First-principles data

Crystal & Symmetry & System & Theory & Remark & Result \\
\hline
ordered Hf0.5Ti0.5S2 & C2/m, No. 12 & ultrathin sheet, 3 ML & SCAN+rVV10 & - & ionization potential 6.38 eV \\
ordered W0.75Mo0.25S1.75Se0.25 & Pm, No. 6 & W(i)^{×}, 24-atom cell, chemical potentials of the pure elements & MACE-MPA-0 (machine-learned potential) & doubtful: it includes the strain energy of another functional's geometry & formation energy 2.75 eV \\